First-principles data

Calculations on Pd in an interstitial position (Pd_i) in cubic cadmium sulfide [F-43m] with r2SCAN with HSE06 band edges (remark: a lower state may be missing) yield an E_ZPL (electron capture, initial charge +1) of 1.15 eV, a Franck-Condon shift dFC for capture of an electron by a center of charge +1 of 0.35 eV, a ⟨ħω⟩ (e⁻ capture, initial q = +1) of 26 meV, a lower bound on the HR factor for electron capture at charge +1 of 13.6, a classical barrier for nonradiative electron capture in the +1 charge state of 0.46 eV and an emission linewidth at 300 K for electron capture by the +1 charge state of 0.33 eV.